The (11-20) surface of RbKCd2As2 (P-3m1) (4.5 Å film) was studied in PBEsol, where its conduction band minimum below the vacuum level equals 1.55 eV.

Within PET-OMat-S (machine-learned potential), Co at the Mn position (Co_Mn) in hexagonal Mn3Al10 (P6_3/mmc, hexagonal) (1 in 6) is found to have a substitution energy of -0.40 eV.

Ca at the In position (Ca_In) (site 1 of 2) in bixbyite indium sesquioxide (Ia-3, cubic) (1 in 16) was studied in r2SCAN, where its substitution energy equals -0.61 eV.

tetragonal In3Al2AsSb4 (I-4m2, tetragonal) was studied in PBEsol, where its enthalpy of formation equals -0.11 eV per atom.

Ir at the Mg position (Ir_Mg) in antifluorite dimagnesium germanide (1 in 32) was studied in vdW-DF (remark: doubtful: the moment doesn't fit the electron count, so bands are partly filled on this k-mesh), where its theoretical HOMO-LUMO gap equals 0.000 eV.

Within PBEsol, a neutral Cs-site vacancy (V_Cs) (next to 4 Cs, 3 Cu, 4 Rb and 3 Sb) in rhombohedral Cs3Rb2CuSb2 (R-3m, rhombohedral) (32-atom cell) (remark: doubtful) is found to have a net spin magnetic moment per cell of 0.190 μB and a maximum site-projected spin moment of 0.029 μB.

The (010) surface of monoclinic CdSnZnO3 (P2_1/m, monoclinic) (6.6 Å film) was studied in LDA, where its conduction band minimum below the vacuum level equals 4.25 eV.

Sc8Se6Te3S3 (P2/m) was studied in HSE06+D3, where its theoretical E_gap equals 1.32 eV.

Within r2SCAN, the (100) surface of orthorhombic Ga2AsSb (Pmn2_1, orthorhombic) (6.2 Å film) is found to have a surface energy per unit area of 0.63 J m⁻².

hexagonal Nb2FeGa3 (P6_3/mmc, hexagonal) was studied in PET-OMat-S (machine-learned potential), where its average volume per atom equals 14.9 Å3/atom.

P at the Sb position (P_Sb) (next to 4 Se and 2 Te) in triclinic Bi4Sb2Se4Te5 (P1, triclinic) (1 in 4) was studied in MACE-MPA-0+D3(BJ) (machine-learned potential), where its substitution energy equals 1.09 eV.

Within r2SCAN, a neutral Ru vacancy (6-fold site) in La8Ru3Pt2 (P-1) (26-atom cell, from the pure elements) is found to have a defect formation energy of 0.58 eV.

Neutral antisite Zr on the Sc sublattice (Zr_Sc) in cubic Sc6ZrS8 (Fm-3m, cubic) (30-atom cell) was studied in MS0, where its electronic density of states near the Fermi level (within about 0.4 eV) equals 0.468 states/eV per atom.

AgCu4 (C2/m) was studied in PBEsol, where its theoretical E_gap equals 0.00 eV.

Within PBEsol, CsZnAgS2 (Cmme) (remark: doubtful) is found to have an average electron effective mass of 0.36 m₀.

A (10-10)-oriented film of Ba2YS3 (about 14 Å thick (on the ordered crystal's own axes)) was studied in HSE06, where its electronic density of states near the Fermi level (within about 0.2 eV) equals 0.228 states/eV per atom.